1. a-InGaZnO4 (low density, 4.75 g/cc), O atom (bonded to 1 Ga and 2 Zn at 1.80 to 1.96 Å), defect-free, quenched sample 2: HSE06 on r²SCAN geometries (remark: such values missed their lab check; a learned potential made the glass) quadrupole coupling C_Q of ¹⁷O 4.59 MHz